{"formula": "baddeleyite (zirconium oxide)", "case": "C(O)-Mg(Zr) associate, charge +1, spin 1/2, on the O site with 3 Zr at a mean 2.09 Å, about C1 symmetry, nucleus: Zr with 7 O at 2.05 to 2.30 Å, 3.0 Å from the atom with the most spin", "xc": "HSE06", "remark": "this charge is never the stable one; the isotropic part is numerically unsure by about 3 MHz; the isotropic part lacks core polarization", "smallest-magnitude principal value of the ⁹¹Zr hyperfine tensor [MHz]": -22.3, "A(⁹¹Zr) principal value (middle in magnitude) [MHz]": -23.0, "largest-magnitude principal value of the ⁹¹Zr hyperfine tensor [MHz]": -32.5}